First-principles data

KTlTiF6 [P3m1] was studied in PET-MAD-S 1.6 (machine-learned potential), where its S-wave velocity of the polycrystalline material equals 1.738 km s⁻¹ and its θD from the mean sound velocity equals 233.6 K.
luzonite-type In0.25Ga0.75P [P-43m] was studied in PET-OMat-S (machine-learned potential), where its S-wave velocity of the polycrystalline material equals 3.152 km s⁻¹ and its θD from the mean sound velocity equals 370.6 K.
Within SevenNet-0 (machine-learned potential), Y4Ti3NiO12 [P-1] (remark: not the ground state) is found to have a S-wave velocity of the polycrystalline material of 3.299 km s⁻¹ and a θD from the mean sound velocity of 486.5 K.
FeTeS [Pmn2_1] was studied in r²SCAN, where its S-wave velocity of the polycrystalline material equals 3.680 km s⁻¹ and its θD from the mean sound velocity equals 467.1 K.